1. amorphous SiO2 capacitor with Ru(0001) electrodes and 1.1 excess O atoms per nm², Ru atom (bonded to 1 O at 1.93 Å and 9 Ru at 2.55 to 2.77 Å; bonded to the added O; 4.1 Å into the electrode from the electrode's other outer plane) at interstitial O (3.5 Å into the electrode from the electrode's outer plane) in a stack: r2SCAN ΔSCF (remark: atoms' shifts narrowly missed their lab check; one small model of the interface) Ru 3d core-level shift (CLS) referenced to the same atom in the defect-free cell 0.23 eV